DFT results

crystal & space group & functional & result \\
\hline
monoclinic Ti$_4$NbTe$_8$ & C2/m & r²SCAN+rVV10 & magnitude of the spin contribution to the niobium magnetic moment in the presence of SOC 0.93 μB; net spin moment with SOC 2.96 μB per formula unit \\
rhombohedral AuSb$_2$As & R$\bar{3}$m & r²SCAN & perceptual lightness L* 95; CIE 1976 a* coordinate 0.00; b* 0.00; C*$_{ab}$ 0.00 \\
monoclinic Mg$_3$CuIn & C2/m & r²SCAN & ρλ along the worst axis 18.0 ×10⁻¹⁶ Ω m² \\
orthorhombic TiRuSn & Pnma & r²SCAN & μ_Ti 0.34 μB; μ_Ru -0.03 μB \\
rhombohedral V$_2$Mo$_2$Al$_3$ & R$\bar{3}$m & r²SCAN & ρλ along the worst axis 22.4 ×10⁻¹⁶ Ω m² \\
Mn3Ni & Pmmn & r²SCAN & volume 13.1 Å3/atom \\
monoclinic La$_3$Au$_8$Ge$_3$ & C2/m & r²SCAN & closest Au–Ge contact distance 2.52 Å; closest La–Au contact distance 3.12 Å \\
cubic LiRuPdSi & F$\bar{4}$3m & r²SCAN & average QTAIM charge of Li 0.83 e; average QTAIM charge of Ru -0.69 e; average QTAIM charge of Pd -0.75 e; average QTAIM charge of Si 0.60 e \\
monoclinic YAu$_2$(SO$_4$)$_4$ & C2/m & r²SCAN & volume 13.9 Å3/atom \\
monoclinic Zr$_4$CTe$_5$ & C2/m & r²SCAN+rVV10 & barycentre of the filled part of the Te 5p band referenced to the Fermi energy -2.70 eV \\
C16H14MnN3O4 & P-1 & HSE06 & calculated energy gap 3.39 eV \\
RbK2LiH4 & Cmcm & r²SCAN & electron m* (∥ a) 0.59 m₀; electron effective mass along the c axis 0.73 m₀; m$_e$* along b 0.99 m₀ \\
tetragonal Zr$_3$Cu$_2$ & I4/mmm & r²SCAN & perceptual lightness L* 80; CIE 1976 a* coordinate 0.00; b* 3; C*$_{ab}$ 3 \\
tetragonal PdGaAl$_4$ & I4$_1$/amd & r²SCAN & electric field gradient (EFG) V$_{zz}$ at palladium nuclei -0.50 ×10²¹ V/m²; η of the EFG at Pd 0.00; absolute value of the nuclear quadrupole coupling constant of palladium 8.04 MHz; Pd NQR frequency ν$_{NQR}$ (highest line) 2.41 MHz; electric field gradient (EFG) V$_{zz}$ at gallium nuclei 0.56 ×10²¹ V/m²; η of the EFG at Ga 0.00 \\
rhombohedral AgAuF$_6$ & R$\bar{3}$ & r²SCAN + spin-orbit coupling & r²SCAN energy gap with spin-orbit interaction 0.81 eV \\
triclinic C$_{14}$H$_{14}$CuN$_4$O$_6$ & P$\bar{1}$ & r²SCAN+rVV10 & E$_{hull}$ 275 meV per atom; E$_{coh}$ per atom 4.92 eV per atom; D$_{calc}$ 1.74 g cm⁻³ \\